r2SCAN+rVV10 gives Al/Ni(111) (single adatom, 1.5% biaxial tensile strain) (remark: not checked against measurements) a hopping diffusion barrier in the easiest direction of 0.090 eV.
RPBE predicts that a single C adatom on bare NiAl(110) (remark: the same calculation in r2SCAN+rVV10 missed its lab check on barriers) has a hopping diffusion barrier in the easiest direction of 1.676 eV.
r2SCAN+rVV10 gives a single N adatom on Au(100) (remark: this method missed its lab check on barriers) a hopping diffusion barrier in the easiest direction of 0.209 eV.
RPBE gives a single Co adatom on two layers of pseudomorphic Ru on Cu(111) (remark: not checked against measurements; the adatom is partly embedded, or the surface buckles under it; probably depends on the cell's size; the added element's arrangement is assumed) a hopping diffusion barrier in the easiest direction of 0.859 eV and a barrier for exchange with a surface atom of 1.396 eV.